Calculated properties

crystal; symmetry; method; result
V₃F₁₀; Pmma; HSE06; highest V on-site moment magnitude within atom-centered spheres 1.38 μB
BiMgZnO₄; Imma; HSE06; "highest O on-site moment magnitude within atom-centered spheres 0.18 μB; highest Bi on-site moment magnitude within atom-centered spheres 0.11 μB"
FeAl₂I₈; C2/m; HSE06; highest Fe on-site moment magnitude within atom-centered spheres 3.66 μB
Co₂Ta₂O₇; C2/m; HSE06; highest Co on-site moment magnitude within atom-centered spheres 2.61 μB
NaFe₂Cl₆; C2; HSE06; "highest Fe on-site moment magnitude within atom-centered spheres 3.92 μB; highest Cl on-site moment magnitude within atom-centered spheres 0.17 μB"
PbIr2O6; P-31m; HSE06; "highest Ir on-site moment magnitude within atom-centered spheres 0.67 μB; highest O on-site moment magnitude within atom-centered spheres 0.20 μB"
Ag2Ni3F8; C2/m; HSE06; highest Ni on-site moment magnitude within atom-centered spheres 1.75 μB
LiNiGaF₆; P4₂nm; HSE06; highest Ni on-site moment magnitude within atom-centered spheres 1.77 μB
Cs₃WCl₂F₆; C2/m; HSE06; highest W on-site moment magnitude within atom-centered spheres 0.44 μB
BaVAs₂O₈; P2₁/c; HSE06; highest V on-site moment magnitude within atom-centered spheres 0.70 μB
FeRuO₄; P2₁/c; HSE06; "highest Fe on-site moment magnitude within atom-centered spheres 3.99 μB; highest Ru on-site moment magnitude within atom-centered spheres 1.51 μB; highest O on-site moment magnitude within atom-centered spheres 0.18 μB"
NiPuCl₆; C2/m; HSE06; "highest Pu on-site moment magnitude within atom-centered spheres 3.92 μB; highest Ni on-site moment magnitude within atom-centered spheres 1.69 μB"
Ca₂CrReO₆; P2₁/c; HSE06; "highest Cr on-site moment magnitude within atom-centered spheres 2.36 μB; highest Re on-site moment magnitude within atom-centered spheres 0.89 μB"
K₃CoBr₅; I4/mcm; HSE06; highest Co on-site moment magnitude within atom-centered spheres 2.60 μB
CsTiSnBr₆; C2; HSE06; highest Ti on-site moment magnitude within atom-centered spheres 0.87 μB
KCuCrF6; P21/c; HSE06; "highest Cr on-site moment magnitude within atom-centered spheres 2.41 μB; highest Cu on-site moment magnitude within atom-centered spheres 0.83 μB"
Li3NiCoMnO6; C2; HSE06; "highest Mn on-site moment magnitude within atom-centered spheres 2.68 μB; highest Ni on-site moment magnitude within atom-centered spheres 1.68 μB"
FrMnGaF₆; Imma; HSE06; highest Mn on-site moment magnitude within atom-centered spheres 4.23 μB
Cs₂NpB₂O₇; C2/c; HSE06; highest Np on-site moment magnitude within atom-centered spheres 0.85 μB
BaNiPuO₆; P2₁/c; HSE06; "highest Pu on-site moment magnitude within atom-centered spheres 1.30 μB; highest Ni on-site moment magnitude within atom-centered spheres 0.91 μB; highest O on-site moment magnitude within atom-centered spheres 0.18 μB"
C₆H₁₂MnO₁₄P₂; P1̄; HSE06; highest Mn on-site moment magnitude within atom-centered spheres 4.24 μB
Ta3MoSeS7; R3m; HSE06; highest Ta on-site moment magnitude within atom-centered spheres 0.37 μB
AuRu(SO₄)₂; P1̄; HSE06; highest Ru on-site moment magnitude within atom-centered spheres 0.64 μB
Li₇PtO₆; R3; HSE06; highest Pt on-site moment magnitude within atom-centered spheres 0.39 μB